Calculated properties

## Si (space group #227), ordered alloy with C substituting for 1 of 32 Si atoms, neutral Si31C supercell, space group I-43m, (111)[11-2] shear, all other stress components relaxed
RPBE results
τ_true(γ = 1.4%): 0.79 GPa
τ_true(γ = 3.5%): 1.90 GPa
τ_true(γ = 7%): 3.58 GPa
τ_true(γ = 10.5%): 4.95 GPa
τ_true(γ = 14%): 6.01 GPa
τ_true(γ = 17.5%): 6.66 GPa